Calculated properties

Crystal  Space group  System  Method  Result
Zn7S2Se2Te3  R3m  -  PET-OMat-S+D3(BJ) (machine-learned potential)  G_VRH 25.46 GPa; modulus of elasticity (Hill average) 66.50 GPa; elastic stiffness constant C11 96.73 GPa; elastic stiffness constant C12 38.12 GPa; elastic stiffness constant C13 33.88 GPa; elastic stiffness constant C33 109.1 GPa
Mn4HgGaC2  P-6m2  antiferromagnetic order between adjacent (11-20) planes  DFT (r2SCAN)  cell volume per atom 12.4 A^3/atom
NiPt3O8  P-3m1  (0001) in-plane biaxial strain of +1.5%  r2SCAN+rVV10  length of lattice vector a 6.187 angstrom; cell parameter along the c axis 4.028 angstrom; calculated density 9.601 g cm⁻³; average nearest-neighbor distance ⟨dNN⟩ 1.970 angstrom; shortest Ni–X distance (X in the first shell) 1.930 angstrom; largest Ni–ligand distance in the first coordination shell 1.930 angstrom
Sc3Pd2Zn3Ga  P-6  -  DFT-PBEsol  formation energy from the elements -0.64 eV per atom